{"formula": "Fe3MnLa4Si4", "sg": "P-4m2", "xc": "GGA-PBE", "near-Fermi-level density of states (DOS, window half-width ≈ 0.4 eV) [states/eV per atom]": 0.909, "spin polarization near the Fermi level [%]": -18.45, "largest local magnetic moment (spin contribution) [μB]": 2.777}
{"formula": "WNbTa2C3", "sg": "R3m", "case": "pressure: 10 GPa", "xc": "GGA-PBEsol", "mean atomic volume [Å^3/atom]": 11.5}
{"formula": "InCuGeSe4", "sg": "I-4", "case": "-1% equibiaxial strain in (001)", "xc": "SevenNet-0+D3(BJ) (machine-learned potential)", "mean atomic volume [Å^3/atom]": 24.6}
{"formula": "GdOs2As2", "sg": "P4/nmm", "xc": "PBE+U", "mean atomic volume [Å^3/atom]": 18.3}
{"formula": "ordered Na0.5Li0.5Ta0.5Nb0.5O3", "sg": "R3", "case": "+0.75% equibiaxial strain in (0001)", "xc": "GGA-PBEsol", "mean atomic volume [Å^3/atom]": 11.5}
{"formula": "SnPt2Te6", "sg": "P-3m1", "case": "-2% [1-100] uniaxial strain", "xc": "PBE+D3(BJ)", "mean atomic volume [Å^3/atom]": 25.9}
{"formula": "InSc2YN4", "sg": "R3m", "xc": "r²SCAN", "remark": "without LO-TO splitting", "top zone-centre optical mode [1/cm]": 624}
{"formula": "ordered Mo0.5W0.5S1.5Se0.5", "sg": "Pm", "xc": "r2SCAN+D3(BJ)", "E_form [eV atom⁻¹]": -0.95}